Computed values

Calculations on O diffusion along the Σ9 (221)[1-10] symmetric tilt grain boundary in fcc Ir with PBEsol (remark: the same calculation in r2SCAN missed its lab check) yield a ΔE_seg (reference: most stable solute site in bulk Ir, negative = segregation favored) of -0.99 eV.